## ilmenite-type MnSnO3
r2SCAN+U results
electron density of states mass: 0.29 m_e
effective density of conduction states at 300 K: 3.9e+18 per cm³
distance to the next conduction band of its spin: 3.29 eV
hole mass: 3.8 m_e
hole density of states mass: 6.1 m_e
effective density of valence states at 300 K: 3.7e+20 per cm³

## Rb2NaCeCl6 (Fm-3m, no. 225)
r2SCAN+U results
electron density of states mass: 20 m_e
effective density of conduction states at 300 K: 2.2e+21 per cm³
distance to the next conduction band of its spin: 0.00 eV
distance to the conduction bottom of the other spin: 0.85 eV
hole density of states mass: 24 m_e
effective density of valence states at 300 K: 3e+21 per cm³

## 36H-SiC
r2SCAN results
electron density of states mass: 0.66 m_e
effective density of conduction states at 300 K: 1.3e+19 per cm³
distance to the next conduction band: 0.14 eV
hole mass: 1.7 m_e
hole density of states mass: 1.9 m_e
effective density of valence states at 300 K: 6.6e+19 per cm³
experiment: SiC (α, P63mc): hole mass 1 m_e (weighted average)

## zinc-blende ZnSe (F-43m)
r2SCAN results
electron density of states mass: 0.13 m_e
effective density of conduction states at 300 K: 1.2e+18 per cm³
distance to the next conduction band: 4.30 eV
hole mass: 0.65 m_e
hole density of states mass: 2.0 m_e
effective density of valence states at 300 K: 6.9e+19 per cm³
experiment: hole mass 0.6 m_e (zincblende)

## Li2Ca3Cl8 (Cmce)
r2SCAN+rVV10 results
electron density of states mass: 1.8 m_e
effective density of conduction states at 300 K: 6.1e+19 per cm³
distance to the next conduction band: 0.00 eV
hole mass: 3.0 m_e
hole density of states mass: 7.8 m_e
effective density of valence states at 300 K: 5.5e+20 per cm³

## K4Ru(NO2)6 (R-3)
r2SCAN results
electron density of states mass: 14 m_e
effective density of conduction states at 300 K: 1.3e+21 per cm³
distance to the next conduction band: 0.00 eV
hole density of states mass: 31 m_e
effective density of valence states at 300 K: 4.3e+21 per cm³
distance to the next valence band: 0.00 eV

## KTl2TiCl6 (P-1, no. 2)
r2SCAN+U+rVV10 results
electron density of states mass: 4.2 m_e
effective density of conduction states at 300 K: 2.1e+20 per cm³
distance to the next conduction band of its spin: 0.01 eV
distance to the conduction bottom of the other spin: 0.59 eV
hole mass: 4.6 m_e
hole density of states mass: 4.1 m_e

## Tl3Nd2AcTe6 (C2/m)
r2SCAN+rVV10 results
electron density of states mass: 1.6 m_e
effective density of conduction states at 300 K: 4.9e+19 per cm³
distance to the next conduction band: 0.13 eV
hole mass: 0.25 m_e
hole density of states mass: 0.24 m_e
effective density of valence states at 300 K: 3e+18 per cm³

## CsCrP2O2Se4S (C2, no. 5)
r2SCAN+rVV10 results
electron density of states mass: 2.8 m_e
effective density of conduction states at 300 K: 1.2e+20 per cm³
distance to the next conduction band of its spin: 0.52 eV
hole mass: 1.6 m_e
hole density of states mass: 4.7 m_e
effective density of valence states at 300 K: 2.6e+20 per cm³

## Na4AgF5 (Immm, no. 71)
r2SCAN results
electron density of states mass: 0.72 m_e
effective density of conduction states at 300 K: 1.5e+19 per cm³
distance to the next conduction band: 3.13 eV
hole mass: 2.1 m_e
hole density of states mass: 5.2 m_e
effective density of valence states at 300 K: 3e+20 per cm³

## GeSCl (Cm, no. 8)
r2SCAN+rVV10 results
electron density of states mass: 1.4 m_e
effective density of conduction states at 300 K: 4e+19 per cm³
distance to the next conduction band: 1.62 eV
hole mass: 1.4 m_e
hole density of states mass: 2.4 m_e
effective density of valence states at 300 K: 9.1e+19 per cm³

## RbGeI3 (P2_12_12_1, no. 19)
r2SCAN+rVV10 results
electron density of states mass: 1.6 m_e
effective density of conduction states at 300 K: 5.3e+19 per cm³
distance to the next conduction band: 0.00 eV
hole mass: 1.1 m_e
hole density of states mass: 1.6 m_e
effective density of valence states at 300 K: 5.1e+19 per cm³

## C6H6AgNO4 (P2_1/c, no. 14)
r2SCAN+rVV10 results
electron density of states mass: 1.5 m_e
effective density of conduction states at 300 K: 4.8e+19 per cm³
distance to the next conduction band: 0.08 eV
hole mass: 20 m_e
hole density of states mass: 16 m_e
effective density of valence states at 300 K: 1.6e+21 per cm³

## Ac3CmZr4O14 (R-3m, no. 166)
r2SCAN results
electron density of states mass: 0.52 m_e
effective density of conduction states at 300 K: 9.3e+18 per cm³
distance to the next conduction band of its spin: 0.20 eV
distance to the conduction bottom of the other spin: 0.10 eV
hole mass: 9.6 m_e
hole density of states mass: 9.9 m_e

## C4H12ORe (C2/c, no. 15)
r2SCAN+rVV10 results
electron density of states mass: 18 m_e
effective density of conduction states at 300 K: 1.9e+21 per cm³
distance to the next conduction band of its spin: 0.00 eV
hole mass: 24 m_e
hole density of states mass: 14 m_e
effective density of valence states at 300 K: 1.3e+21 per cm³

## TlPuGeO5 (P-1, no. 2)
r2SCAN results
electron density of states mass: 7.6 m_e
effective density of conduction states at 300 K: 5.3e+20 per cm³
distance to the next conduction band of its spin: 0.05 eV
distance to the conduction bottom of the other spin: 0.58 eV
hole mass: 9.9 m_e
hole density of states mass: 8.3 m_e

## Cd4TeSeS2 (I-42m, no. 121)
r2SCAN+rVV10 results
electron density of states mass: 0.12 m_e
effective density of conduction states at 300 K: 1e+18 per cm³
distance to the next conduction band: 2.25 eV
hole mass: 0.68 m_e
hole density of states mass: 1.6 m_e
effective density of valence states at 300 K: 5e+19 per cm³

## Fr2RbLuF6 (Fm-3m, no. 225)
r2SCAN results
electron density of states mass: 0.42 m_e
effective density of conduction states at 300 K: 6.7e+18 per cm³
distance to the next conduction band: 1.74 eV
hole mass: 31 m_e
distance to the next valence band: 0.00 eV

## Cs3Fe2F9 (P63/mmc)
r2SCAN+U results
electron density of states mass: 23 m_e
effective density of conduction states at 300 K: 2.7e+21 per cm³
distance to the next conduction band of its spin: 0.02 eV
hole density of states mass: 33 m_e
effective density of valence states at 300 K: 4.7e+21 per cm³
distance to the next valence band of its spin: 0.00 eV

## RbAlTiO4 (Pna2_1, no. 33)
r2SCAN results
electron density of states mass: 3.3 m_e
effective density of conduction states at 300 K: 1.5e+20 per cm³
distance to the next conduction band: 0.00 eV
hole mass: 7.4 m_e
hole density of states mass: 11 m_e
effective density of valence states at 300 K: 8.9e+20 per cm³

## Cs2MnSiO4 (Cmc2_1, no. 36)
r2SCAN+U results
electron density of states mass: 0.43 m_e
effective density of conduction states at 300 K: 7.2e+18 per cm³
distance to the next conduction band of its spin: 1.34 eV
hole mass: 2.8 m_e
hole density of states mass: 7.9 m_e
effective density of valence states at 300 K: 5.6e+20 per cm³

## Tl2SrTa2O7 (C2/m, no. 12)
r2SCAN+rVV10 results
electron density of states mass: 1.1 m_e
effective density of conduction states at 300 K: 3e+19 per cm³
distance to the next conduction band: 0.11 eV
hole mass: 1.3 m_e
hole density of states mass: 2.2 m_e
effective density of valence states at 300 K: 8.1e+19 per cm³

## marcasite FeS2
r2SCAN results
electron density of states mass: 4.1 m_e
effective density of conduction states at 300 K: 2.1e+20 per cm³
distance to the next conduction band: 0.00 eV
hole mass: 1.1 m_e
hole density of states mass: 2.0 m_e
effective density of valence states at 300 K: 6.9e+19 per cm³

## Na2MnP5O15 (P2_1/m, no. 11)
r2SCAN+U results
electron density of states mass: 20 m_e
effective density of conduction states at 300 K: 2.3e+21 per cm³
distance to the next conduction band of its spin: 0.00 eV
hole mass: 23 m_e
hole density of states mass: 18 m_e
effective density of valence states at 300 K: 1.9e+21 per cm³